[rev-vdW-DF2] α-cristobalite SiO2(101) with a single-silanol density of 4.9 nm⁻², band of the bend of OH bonded to Mo and Si (one mode per cell) at the reacting site after the step O-MoOCl3* + H → O-MoOCl2* + HCl (earlier: MoOCl4 binds at O-H and loses Cl as HCl), slab model with a cell area of 1.6 nm² (remark: not checked against measurements; the product may have lower forms): infrared intensity per cell for polarization perpendicular to the surface = 88 km/mol
[r2SCAN+rVV10] hydroxyl-terminated α-Al2O3(0001) (15.3 μ-OH/nm²), band of the O-H stretch of hydrogen-bonded OH bonded to two Al (the higher in wavenumber of 2 such; one mode per cell) at the reacting site before the step O-SiMe3* + Al2Me6 → O-Al2Me5* + SiMe4 (earlier: SiMe3(NMe2) binds at O-H and loses NMe2 as HNMe2), slab model with a cell area of 1.4 nm² (remark: not checked against measurements): infrared intensity per cell for polarization perpendicular to the surface = 140 km/mol
[rev-vdW-DF2] adsorbate-free InP(110), band of the antisymmetric deformation of CH3 bonded to N (3 modes per cell) at the reacting site after the step SiMe3(NMe2) → SiMe3* + NMe2*, slab model with a cell area of 1.5 nm² (remark: not checked against measurements; the product may have lower forms): infrared intensity per cell for polarization perpendicular to the surface = 3.3 km/mol
[rev-vdW-DF2] otherwise H-covered Ge(110), band of the antisymmetric Ge-B stretch of BH2 bonded to two Ge (mixed with the motion of the slab's own bonds; one mode per cell) at the reacting site after the step B2H6(g) → BH3* + BH3(g) (at two bonded surface atoms (bare Ge and bare Ge)), 1.4 nm² cell (remark: not checked against measurements; the product may have lower forms): infrared intensity per cell for polarization perpendicular to the surface = 0.1 km/mol
[rev-vdW-DF2] hexagonal La2O3(0001) hydroxylated to 10.0 OH groups per nm², band of the O-H stretch of weakly hydrogen-bonded OH bonded to three La (the higher in wavenumber of 2 such; 2 modes per cell) at the reacting site after the step O-H* + HfCl4 → O-HfCl3* + HCl, slab model with a cell area of 1.2 nm² (remark: not checked against measurements; one of several forms of this termination; the product may have lower forms): infrared intensity per cell for polarization perpendicular to the surface = 46 km/mol
[r2SCAN+rVV10] clean Rh(111), band of the in-plane vibration of H bonded to three Rh (the lower in wavenumber of 2 such; one mode per cell) at the reacting site before the step Br* + H* → HBr (earlier: HBr dissociates at a bond to H), slab model with a cell area of 1.0 nm² (remark: not checked against measurements): infrared intensity per cell for polarization perpendicular to the surface = 0.0 km/mol
[PBEsol] bare W(110), band of the antisymmetric W-O stretch of O bonded to Mo and two W (one mode per cell) at the reacting site after the step MoO2Cl2 → MoO2Cl* + Cl*, 1.1 nm² cell (remark: not checked against measurements; the product may have lower forms): infrared intensity per cell for polarization perpendicular to the surface = 0.6 km/mol
[rev-vdW-DF2] clean Mo(110), band of the symmetric Mo-B stretch of B bonded to four Mo (one mode per cell) at the reacting site after the step BH3 → BH2* + H*, slab model with a cell area of 1.1 nm² (remark: not checked against measurements; the product may have lower forms): infrared intensity per cell for polarization perpendicular to the surface = 0.8 km/mol